formula, symmetry, system, theory, remark, result
isolated Sn atom on free-standing monolayer h-BN with a four-atom hole (one N and its 3 neighbours) passivated by one H on each of its 6 rim atoms, -, -, r2SCAN+rVV10, this method missed its lab check, "−ΔE_ads at the most stable site, relative to the free atom 0.71 eV; energy at the top of the pass-through barrier, relative to the atom far from the sheet 1.15 eV; adsorption energy at the most stable site relative to bulk Sn, negative if more stable than the bulk 2.68 eV; saddle-point energy for Sn permeation through the sheet, relative to bulk Sn 4.54 eV; relative energy of the deepest site (zero: adatom on pristine sheet) -0.15 eV; transition-state energy for passing through the sheet, relative to an adatom on the pristine sheet 1.71 eV"
"1T-TiS₂ monolayer, free-standing, with one top-side S point vacancy and one Bi atom", -, -, HSE06+rVV10 on r2SCAN+rVV10 geometries, the same calculation in r2SCAN+rVV10 missed its lab check, "−ΔE_ads at the most stable site, relative to the free atom 2.28 eV; energy at the top of the pass-through barrier, relative to the atom far from the sheet 0.88 eV; relative energy of the deepest site (zero: adatom on pristine sheet) -1.22 eV; transition-state energy for passing through the sheet, relative to an adatom on the pristine sheet 1.93 eV"
"single Al atom on defective monolayer h-BN (free-standing, single N vacancy)", -, -, r2SCAN+rVV10, this method missed its lab check, "−ΔE_ads at the most stable site, relative to the free atom 2.31 eV; energy at the top of the pass-through barrier, relative to the atom far from the sheet 0.18 eV; adsorption energy at the most stable site relative to bulk Al, negative if more stable than the bulk 1.42 eV; saddle-point energy for Al permeation through the sheet, relative to bulk Al 3.92 eV; relative energy of the deepest site (zero: adatom on pristine sheet) -2.01 eV; transition-state energy for passing through the sheet, relative to an adatom on the pristine sheet 0.48 eV"
one Rh atom on free-standing monolayer 1H-MoS2 with O in place of one S of the upper face, -, -, RPBE on r2SCAN+rVV10 geometries, the same calculation in r2SCAN+rVV10 missed its lab check, "−ΔE_ads at the most stable site, relative to the free atom 2.38 eV; energy at the top of the pass-through barrier, relative to the atom far from the sheet 1.70 eV; relative energy of the deepest site (zero: adatom on pristine sheet) -0.02 eV; transition-state energy for passing through the sheet, relative to an adatom on the pristine sheet 4.05 eV"
one Au atom on free-standing monolayer 1H-MoSe2 with a vacancy of one Mo and all its six Se neighbours, -, -, r2SCAN+rVV10, this method missed its lab check; the empty opening is metastable, "−ΔE_ads at the most stable site, relative to the free atom 5.33 eV; adsorption energy at the most stable site relative to bulk Au, negative if more stable than the bulk -1.51 eV; relative energy of the deepest site (zero: adatom on pristine sheet) -4.29 eV"
"one Li atom on free-standing pristine monolayer 1H-WSe₂, at 4% biaxial tension", -, -, HSE06+rVV10 on r2SCAN+rVV10 geometries, the same calculation in r2SCAN+rVV10 missed its lab check, "−ΔE_ads at the most stable site, relative to the free atom 1.85 eV; energy at the top of the pass-through barrier, relative to the atom far from the sheet 0.40 eV"
one Ni atom on free-standing pristine graphene, -, -, rev-vdW-DF2 on r2SCAN+rVV10 geometries, the same calculation in r2SCAN+rVV10 missed its lab check, "−ΔE_ads at the most stable site, relative to the free atom 1.51 eV; energy at the top of the pass-through barrier, relative to the atom far from the sheet 6.68 eV"
"one Fe atom on free-standing monolayer 1T-PtSe2 with two Se vacancies, one in each face and as close as they can be", -, -, HSE06+rVV10 on r2SCAN+rVV10 geometries, the same calculation in r2SCAN+rVV10 missed its lab check, "−ΔE_ads at the most stable site, relative to the free atom 4.26 eV; energy at the top of the pass-through barrier, relative to the atom far from the sheet -3.26 eV; relative energy of the deepest site (zero: adatom on pristine sheet) -2.76 eV; transition-state energy for passing through the sheet, relative to an adatom on the pristine sheet -1.77 eV"
Mo (single atom) / free-standing pristine 1L 1T-PtSe₂, -, -, r2SCAN+rVV10, this method missed its lab check; may not be converged, "−ΔE_ads at the most stable site, relative to the free atom 3.77 eV; energy at the top of the pass-through barrier, relative to the atom far from the sheet -1.56 eV; adsorption energy at the most stable site relative to bulk Mo, negative if more stable than the bulk 2.22 eV; saddle-point energy for Mo permeation through the sheet, relative to bulk Mo 4.44 eV"
Rh (single atom) / free-standing pristine 1L 1T-SnS₂, -, -, r2SCAN+rVV10, this method missed its lab check, "−ΔE_ads at the most stable site, relative to the free atom 4.63 eV; energy at the top of the pass-through barrier, relative to the atom far from the sheet -2.63 eV; adsorption energy at the most stable site relative to bulk Rh, negative if more stable than the bulk 1.15 eV; saddle-point energy for Rh permeation through the sheet, relative to bulk Rh 3.16 eV"
"one Sb atom on free-standing monolayer 1T-SnS2 with two S vacancies, one in each face and as close as they can be", -, -, r2SCAN+rVV10, this method missed its lab check, "−ΔE_ads at the most stable site, relative to the free atom 2.21 eV; energy at the top of the pass-through barrier, relative to the atom far from the sheet -0.10 eV; adsorption energy at the most stable site relative to bulk Sb, negative if more stable than the bulk 0.58 eV; saddle-point energy for Sb permeation through the sheet, relative to bulk Sb 2.69 eV; relative energy of the deepest site (zero: adatom on pristine sheet) -1.50 eV; transition-state energy for passing through the sheet, relative to an adatom on the pristine sheet 0.61 eV"
one W atom on suspended single-layer 1H-MoS₂ with a vacancy cluster of one Mo plus its six nearest-neighbour S atoms, -, -, r2SCAN+rVV10, this method missed its lab check; includes a lasting relaxation of the sheet; the empty opening is metastable; a lower state that displaces an atom of the sheet isn't counted, "−ΔE_ads at the most stable site, relative to the free atom 8.56 eV; adsorption energy at the most stable site relative to bulk W, negative if more stable than the bulk -0.20 eV; relative energy of the deepest site (zero: adatom on pristine sheet) -6.64 eV"
Ir, Fm-3m, "Ti-C pair (Ti on Ir's site and interstitial C), 108-site supercell, 3.39 Å apart, sharing 3 host neighbours, C beside 6 Ir", RPBE on rescaled r2SCAN geometries, "not checked against measurements; the interaction reaches far, so further shells and periodic images may matter", binding energy (positive for attraction) 0.144 eV
single Mn atom on freestanding monolayer h-BN with a single B vacancy whose 3 rim atoms are exchanged for O, -, -, rev-vdW-DF2 on r2SCAN+rVV10 geometries, the same calculation in r2SCAN+rVV10 missed its lab check, "−ΔE_ads at the most stable site, relative to the free atom 0.23 eV; energy at the top of the pass-through barrier, relative to the atom far from the sheet 1.93 eV; relative energy of the deepest site (zero: adatom on pristine sheet) -0.07 eV; transition-state energy for passing through the sheet, relative to an adatom on the pristine sheet 2.09 eV"
one Pd atom on free-standing monolayer 1H-MoTe2 with one Mo vacancy, -, -, r2SCAN+rVV10, this method missed its lab check, "−ΔE_ads at the most stable site, relative to the free atom 6.22 eV; energy at the top of the pass-through barrier, relative to the atom far from the sheet -3.48 eV; adsorption energy at the most stable site relative to bulk Pd, negative if more stable than the bulk -1.78 eV; saddle-point energy for Pd permeation through the sheet, relative to bulk Pd 0.96 eV; relative energy of the deepest site (zero: adatom on pristine sheet) -3.34 eV; transition-state energy for passing through the sheet, relative to an adatom on the pristine sheet -0.60 eV"
single Cr atom on freestanding monolayer 1H-WS₂ with one W and three adjacent S atoms removed from the upper face, -, -, r2SCAN+rVV10, this method missed its lab check, "−ΔE_ads at the most stable site, relative to the free atom 4.61 eV; energy at the top of the pass-through barrier, relative to the atom far from the sheet -4.43 eV; adsorption energy at the most stable site relative to bulk Cr, negative if more stable than the bulk -0.87 eV; saddle-point energy for Cr permeation through the sheet, relative to bulk Cr -0.69 eV; relative energy of the deepest site (zero: adatom on pristine sheet) -3.57 eV; transition-state energy for passing through the sheet, relative to an adatom on the pristine sheet -3.39 eV"
one K atom on free-standing graphene with a N-substituted C monovacancy (3 N atoms replacing the rim atoms), -, -, HSE06+rVV10 on r2SCAN+rVV10 geometries, the same calculation in r2SCAN+rVV10 missed its lab check, "−ΔE_ads at the most stable site, relative to the free atom 3.47 eV; energy at the top of the pass-through barrier, relative to the atom far from the sheet 5.14 eV; relative energy of the deepest site (zero: adatom on pristine sheet) -2.14 eV; transition-state energy for passing through the sheet, relative to an adatom on the pristine sheet 6.47 eV"
"one Cr atom on free-standing monolayer h-BN with a single B vacancy, at 2% biaxial tension", -, -, r2SCAN+rVV10, this method missed its lab check, "−ΔE_ads at the most stable site, relative to the free atom 9.20 eV; energy at the top of the pass-through barrier, relative to the atom far from the sheet -7.93 eV; adsorption energy at the most stable site relative to bulk Cr, negative if more stable than the bulk -5.45 eV; saddle-point energy for Cr permeation through the sheet, relative to bulk Cr -4.18 eV"
Cu (copper), Fm3̄m, "Si-O pair (Si on Cu's site and interstitial O), 108-site cell, 1.67 Å separation, no common host neighbours, O with 4 Cu neighbours", PBEsol on rescaled r2SCAN geometries, not checked against measurements, binding energy (positive for attraction) 0.646 eV
one platinum atom on an unsupported 1H-phase MoS₂ monolayer with one sulfur vacancy on the upper side, -, -, HSE06+rVV10 on r2SCAN+rVV10 geometries, the same calculation in r2SCAN+rVV10 missed its lab check, "−ΔE_ads at the most stable site, relative to the free atom 5.66 eV; energy at the top of the pass-through barrier, relative to the atom far from the sheet -0.22 eV; relative energy of the deepest site (zero: adatom on pristine sheet) -2.78 eV; transition-state energy for passing through the sheet, relative to an adatom on the pristine sheet 2.66 eV"
"Mg single atom + V_S(top) + V_S(bottom), nearest pair, in free-standing 1T-SnS₂ monolayer", -, -, HSE06+rVV10 on r2SCAN+rVV10 geometries, the same calculation in r2SCAN+rVV10 missed its lab check, "−ΔE_ads at the most stable site, relative to the free atom 3.74 eV; relative energy of the deepest site (zero: adatom on pristine sheet) -1.57 eV"
isolated Li atom on free-standing monolayer h-BN with a four-atom hole (one N and its 3 neighbours) passivated by one H on each of its 6 rim atoms, -, -, HSE06+rVV10 on r2SCAN+rVV10 geometries, the same calculation in r2SCAN+rVV10 missed its lab check, "−ΔE_ads at the most stable site, relative to the free atom 0.29 eV; energy at the top of the pass-through barrier, relative to the atom far from the sheet 0.28 eV; relative energy of the deepest site (zero: adatom on pristine sheet) -0.15 eV; transition-state energy for passing through the sheet, relative to an adatom on the pristine sheet 0.41 eV"
one H atom on free-standing graphene with a six-atom hole (one ring), -, -, rev-vdW-DF2 on r2SCAN+rVV10 geometries, barely checked against measurements, energy required to remove the atom from its most stable site to the free-atom state 5.09 eV; energy relative to ½ H2 (at its deepest site) -2.67 eV; energy relative to an adatom on the pristine sheet (at its deepest site) -4.14 eV
Mn on free-standing graphene with an O_4 divacancy (O substituting rim carbons), -, -, rev-vdW-DF2 on r2SCAN+rVV10 geometries, the same calculation in r2SCAN+rVV10 missed its lab check, "−ΔE_ads at the most stable site, relative to the free atom 0.89 eV; energy at the top of the pass-through barrier, relative to the atom far from the sheet -0.19 eV; relative energy of the deepest site (zero: adatom on pristine sheet) -0.69 eV; transition-state energy for passing through the sheet, relative to an adatom on the pristine sheet 0.01 eV"
Ru (ruthenium), P6₃/mmc, "N-N pair (interstitial N), 96-site supercell, N–N distance 2.59 Å, 2 shared host neighbors, each N coordinated by 6 Ru", RPBE on rescaled r2SCAN geometries, not checked against measurements, binding energy (positive for attraction) -0.304 eV
single Mg adatom on a free-standing pristine 1H-TaS₂ monolayer, -, -, RPBE on rev-vdW-DF2 geometries, the same calculation in r2SCAN+rVV10 missed its lab check, "−ΔE_ads at the most stable site, relative to the free atom 2.05 eV; energy at the top of the pass-through barrier, relative to the atom far from the sheet 1.93 eV"
single Al adatom on a free-standing pristine 1H-WSe₂ monolayer, -, -, rev-vdW-DF2 on r2SCAN+rVV10 geometries, the same calculation in r2SCAN+rVV10 missed its lab check, "−ΔE_ads at the most stable site, relative to the free atom 0.89 eV; energy at the top of the pass-through barrier, relative to the atom far from the sheet 1.67 eV"
"one Au atom on free-standing pristine monolayer 1H-WSe₂, at 4% biaxial tension", -, -, r2SCAN+rVV10, this method missed its lab check, "−ΔE_ads at the most stable site, relative to the free atom 0.98 eV; energy at the top of the pass-through barrier, relative to the atom far from the sheet 1.07 eV; adsorption energy at the most stable site relative to bulk Au, negative if more stable than the bulk 2.84 eV; saddle-point energy for Au permeation through the sheet, relative to bulk Au 4.88 eV"
"free-standing defect-free graphene with one Ag adatom, at 2% biaxial tensile strain", -, -, rev-vdW-DF2 on r2SCAN+rVV10 geometries, the same calculation in r2SCAN+rVV10 missed its lab check, "−ΔE_ads at the most stable site, relative to the free atom 0.17 eV; energy at the top of the pass-through barrier, relative to the atom far from the sheet 10.53 eV"
lone Pt atom on free-standing graphene with a 4-vacancy cluster comprising one C site and its three adjacent sites, -, -, r2SCAN+rVV10, this method missed its lab check, "−ΔE_ads at the most stable site, relative to the free atom 5.66 eV; adsorption energy at the most stable site relative to bulk Pt, negative if more stable than the bulk 0.45 eV; relative energy of the deepest site (zero: adatom on pristine sheet) -3.91 eV"
one iron atom on an unsupported 1H-MoTe₂ monolayer with a pair of tellurium vacancies stacked directly above one another in the two faces, -, -, rev-vdW-DF2 on r2SCAN+rVV10 geometries, the same calculation in r2SCAN+rVV10 missed its lab check, "−ΔE_ads at the most stable site, relative to the free atom 3.74 eV; energy at the top of the pass-through barrier, relative to the atom far from the sheet -3.04 eV; relative energy of the deepest site (zero: adatom on pristine sheet) -2.26 eV; transition-state energy for passing through the sheet, relative to an adatom on the pristine sheet -1.56 eV"
"one Mo atom on free-standing monolayer 1H-MoTe2 with two Te vacancies, one in each face and as close as they can be", -, -, r2SCAN+rVV10, this method missed its lab check, "−ΔE_ads at the most stable site, relative to the free atom 4.34 eV; adsorption energy at the most stable site relative to bulk Mo, negative if more stable than the bulk 1.65 eV; relative energy of the deepest site (zero: adatom on pristine sheet) -3.30 eV"